Simulation summary

At the PBEsol level, Pca21 HfO2 with S replacing 1.56% of the anions (Hf32O63S cell at zero stress, coherent polarization reversal in which polar layers become spacers and vice versa) (remark: the same calculation in r2SCAN+rVV10 missed its lab check; real films switch at far lower fields) shows a forward intrinsic coercive field (maximum-slope estimate from the switching path) of 13.8 MV/cm and an intrinsic switching field from the maximum slope of the energy path, backward of 13.0 MV/cm.
According to rev-vdW-DF2, SiF3 adsorbed on Ru/Si-terminated CsCl-type RuSi(110) precovered with 12.3 F per nm² (0.97 nm² cell) (remark: the surface itself rearranges; the layer rearranges into a lower form than its reference; an adsorbed state may be short-lived; the layer has a lower arrangement that the search missed; may include a further rebuilding of the surface) has a q_Bader(ads) of 0.02 e, a ΔΦ_ads of 0.04 eV and an ω_max of the adsorbate (harmonic) of 910 1/cm.
At the r2SCAN level, F at the Σ13 (431)[-111] symmetric tilt grain boundary in fcc Cu (one solute per 0.98 nm² of boundary area) (remark: not checked against measurements) shows a surface segregation energy from a substitutional site in bulk Cu, solute left at its as-cleaved site (negative if bound) of -2.72 eV.
At the HSE06 level, the C-Ga pair (C_O–Ga_Hf) in ordered Hf0.5Zr0.5O2 (Pc, monoclinic) (polar orthorhombic phase, Hf and Zr in alternate (001) planes, charge 0, spin 1/2, on the O site with 2 Hf and 1 Zr at a mean 2.11 Å, about C1 symmetry, nucleus: O with 1 Ga at 1.95 Å and 2 Zr at 2.02 to 2.10 Å, 2.96 Å from the atom with the most spin) (remark: this charge is never the stable one) shows an a_iso(¹⁷O) of -7.94 MHz, an electron–nuclear dipolar coupling constant T for ¹⁷O (A∥ = A_iso + 2T) of -2.65 MHz, a ∫(ρ↑ − ρ↓) dV over the atom's Voronoi cell of 0.017 electrons, a spin-up minus spin-down s occupation in the atom's PAW sphere of 0.001 electrons and a p-projected spin magnetization within the atom's PAW sphere of 0.011 electrons.
According to LAK on r2SCAN geometries, a Zn atom (bonded to 4 O; 3.98 Å from the defect) at interstitial H (charge -1; as a hydroxyl; nearest metals Zn at 2.4 Å, Zn at 2.4 Å, Zn at 2.4 Å, Ga at 2.6 Å and In at 2.7 Å) in amorphous In-Ga-Zn-O (In:Ga:Zn = 5:1:6) (remark: such values missed their lab check; a learned potential made the glass; it may ionize in a larger cell; metals trap two of the electrons, and in HSE06 such forms are almost never as stable as charge +1; includes a lasting rearrangement of the glass) has a QCC C_Q for Zn-67 of -17.8 MHz.
According to r2SCAN+rVV10, the etch step (*O)3Si(OCH3) + HF(g) + HF(g) → (*O)3SiF + CH3OH(g) + HF(g) (HF replacing OCH3, with a second HF as the proton's relay) on α-cristobalite SiO2(101) with a surface OCH3 density of 4.9 nm⁻² (lateral cell size: 1.63 nm²) has a change in outward dipole moment per cell after the reaction step and removal of any gaseous product, relative to the surface before the step of -0.14 e Å.
According to RPBE on r2SCAN geometries, Na on Rh's site in RhSi (Pnma) (remark: not checked against measurements) has a defect formation energy of dissolved Na, chemical potentials fixed by bulk Na and bulk Rh of 3.60 eV.
At the RPBE//rev-vdW-DF2 level, the reaction NHNH* → 2 NH* on Pt(111) shows a transition-state energy relative to the adsorbed reactant of 1.55 eV and a TS energy vs. gas-phase reactant of 0.92 eV.
At the r2SCAN on r2SCAN+rVV10 geometries level, a Zn atom (in C2H5Zn; bonded to C, and to 2 O and Ga of the surface) of reacted ZnEt2 (split into C2H5Zn (on Ga and O) and C2H5 (on Ga)) on beta-Ga2O3 (010) (clean surface) (adsorbate coverage of 0.73 per nm²) (remark: the surface is metastable, as it has a lower form; other products may be lower) shows a ground-state partial charge on Zn from Bader analysis of 1.08 e, a Bader charge of Zn with the core hole (hole charge included) of 1.62 e and an increase in the adsorbate's Bader electron population with the core hole (an overestimate of the charge transfer) of 0.27.
At the LAK on r2SCAN geometries level, a Zn atom (bonded to 4 O; 3.45 Å from the defect) at an O vacancy holding two H (charge +2; as one H on metal and a hydroxyl; the missing O was bonded to 4 Zn; nearest metals Zn at 1.8 Å, Zn at 1.9 Å, Zn at 2.1 Å, Zn at 2.4 Å and Zn at 3.4 Å) in amorphous gallium zinc oxide with an atomic Ga:Zn ratio of 1:2 (remark: such values missed their lab check; a learned potential made the glass) shows a QCC C_Q for Zn-67 of 32.9 MHz.
At the PBEsol on rescaled r2SCAN geometries level, Br in an interstitial position (Br_i) in Ru2Al3 (I4/mmm, tetragonal) (in equilibrium with HBr and H2 at 1 bar each, compound phases excluded) (remark: not checked against measurements; the small cell strains the interstitial, raising its energy) shows a log10 of the bromine solubility (atoms per host atom) at 100 °C of -90.5, a log10 of the bromine solubility (atoms per host atom) at 400 °C of -52.8 and a log10 of the bromine solubility (atoms per host atom) at 800 °C of -35.3.
According to harmonic transition-state theory on RPBE//rev-vdW-DF2, the reaction CH3C(CH2)N* → CH3CN* + CH2* on Si-terminated CoSi2(111) precovered with 2.7 Co per nm² (1.12 nm² cell) has a decadic logarithm of the forward rate coefficient in s⁻¹ at 200 °C of 1.4, a decadic logarithm of the forward rate coefficient in s⁻¹ at 300 °C of 3.5, a decadic logarithm of the forward rate coefficient in s⁻¹ at 400 °C of 5.0 and a log10 kb (s⁻¹ per site, unit coverages) at 300 °C of 7.0.
At the HSE06 ΔSCF on r2SCAN geometries level, an In atom (neighbours O at 2.09, 2.10, 2.15, 2.15 and 2.20 Å; nearest metal Zn at 2.99 Å; 2.35 Å from the defect) at an O vacancy (charge +2; the missing O was bonded to 4 In; nearest metals In at 2.2 Å, In at 2.3 Å, In at 2.4 Å, In at 2.8 Å and Zn at 3.2 Å) in amorphous indium zinc oxide with an atomic In:Zn ratio of 1:1 (remark: not checked against measurements; a learned potential made the glass; without the cell's charged background, about 0.2 eV higher per unit of positive charge) shows a XPS chemical shift ΔEb of the In 3d level relative to its mean in the defect-free film of 0.34 eV.
At the PBEsol level, the N-N pair (N_S–N_S) in 2H-MoS2 (2H polytype, at the measured lattice, charge 0, D3h symmetry, local vibrational mode: the 2nd highest of 4, 2-fold degenerate) (remark: the structure may be metastable in r2SCAN) shows a wave number within the harmonic approximation of 666 1/cm.
At the HSE06 on r2SCAN geometries level, an O atom (bonded to 1 In and 2 Ga; 4.00 Å from the defect) at an O vacancy (charge 0; the missing O was bonded to 3 In; nearest metals In at 1.9 Å, In at 1.9 Å, In at 2.3 Å, Zn at 3.5 Å and Zn at 3.5 Å) in amorphous In-Ga-Zn-O (In:Ga:Zn = 3:1:2) (remark: such values missed their lab check; a learned potential made the glass) shows a ¹⁷O QCC (C_Q) of 5.38 MHz.
According to PBEsol on HSE06 geometries, the Si-Zr pair (Si_Hf–Zr_Hf) in HfO2 (Pca21, orthorhombic) (charge +1, spin 1/2, about C1 symmetry, nucleus: Hf with 7 O at 2.01 to 2.48 Å, 2.48 Å from the atom with the most spin) (remark: the electron may be partly the host's own) has a ∫(ρ↑ − ρ↓) dV over the atom's Voronoi cell of -0.003 electrons.
According to PBEsol ΔSCF on r2SCAN+rVV10 geometries, a Zn atom (in C2H5Zn; bonded to C, and to 2 O and Cu of the surface) of reacted ZnEt2 (split into C2H5Zn (on Cu and O) and C2H5O (with O from the slab, with no bond to the surface)) on clean (111) surface of Cu2O (adsorbate coverage of 0.81 per nm²) (remark: not checked against measurements; another termination may be more stable; the surface is metastable, as it has a lower form; includes a rearrangement of the slab; other products may be lower) has a Zn 2p3/2 binding-energy shift from the gas-phase ZnEt2 reference (Zn bonded to 2 C) of -1.46 eV.
According to r2SCAN on HSE06 geometries, the Ta-Y pair (Ta_Zr–Y_Zr) in baddeleyite (ZrO2) (charge -1, spin 1/2, about C1 symmetry, nucleus: Zr with 7 O at 2.01 to 2.31 Å, 3.93 Å from the atom with the most spin) (remark: hardly checked against measurements for such a metal; the isotropic part lacks core polarization; in a test radical the isotropic part was over 25% off the all-electron value) has an anisotropic component (A∥ − A_iso)/2 of the ⁹¹Zr hyperfine tensor of 1.22 MHz.
At the rev-vdW-DF2 level, an ordered monolayer of the phosphonic acid C11H25O4P (R-PO(OH)2 → RPO3H* + ½ H2, R = 11-hydroxyundecyl) on bare Ir(111) (remark: this kind of calculation missed its lab check) shows an energetically most favorable coverage on a per-molecule basis (out of 3.93, 4.49 and 5.24) of 3.93 molecules/nm².
According to HSE06 on r2SCAN geometries, an O atom (bonded to 2 Ga and 1 Zn; 3.70 Å from the defect) at interstitial H (charge -1; as a hydroxyl; nearest metals Zn at 2.6 Å, In at 2.6 Å, Ga at 2.6 Å, Zn at 2.6 Å and Ga at 2.7 Å) in amorphous In-Ga-Zn oxide (In:Ga:Zn = 5:1:3) (remark: such values missed their lab check; a learned potential made the glass; it may ionize in a larger cell; metals trap two of the electrons, and in HSE06 such forms are almost never as stable as charge +1; includes a lasting rearrangement of the glass) has a ¹⁷O QCC (C_Q) of 3.42 MHz.
At the LC-ωPBE + transition-state theory with a kT/h prefactor level, Ge_2Si≡Ge• near SiO2 on relaxed Si0.25Ge0.75(001) (0.5 Å into the Si0.25Ge0.75 from interface 2, total charge 0, reaction: Ge• + HF → Ge-F + H) (remark: one path at one site in one model; the released atom ends up bonded, not free; not checked against measurements) shows a decadic logarithm of the forward rate constant in 1/s, corrected for zero-point energy, at 125 °C of -4.2, a decadic logarithm of the forward rate constant in 1/s, corrected for zero-point energy, at 400 °C of 3.0, a log10 of the ZPE-corrected reverse rate constant in s⁻¹ at 125 °C of -9.0 and a log10 of the ZPE-corrected reverse rate constant in s⁻¹ at 400 °C of 0.2.
At the PBEsol on r2SCAN geometries level, amorphous Zn2SiO4 with one added Mg atom (energetically preferred site of each cell, arithmetic mean over cells) (remark: not checked against measurements; a learned potential made the glass; charge or spin leaves the guest in some cells; a charge between them is left out, as it didn't stay on the guest) shows an E(2+/0) - E_VBM of 2.01 eV.
According to r2SCAN+rVV10, the band of the Ge-Si stretch of SiH bonded to two Cl and Ge (one mode per cell) at the reacting site after the step SiH2Cl2(g) → SiHCl2* + H* (at the two atoms of one dimer (bare Ge and bare Ge)) on clean 2×1-reconstructed Ge(001) surface (slab model with a cell area of 2.6 nm²) (remark: not checked against measurements; the product may have lower forms) has an IIR per cell (E ⊥ surface) of 0.1 km/mol.
According to PBE0-D3(BJ)//ωB97X-D3(BJ), gaseous Ru(NH2NH)Cl3 has an E(singlet) − E(triplet) of 16.1 kJ mol⁻¹ and an energy of the quintet relative to the triplet of 39.0 kJ/mol.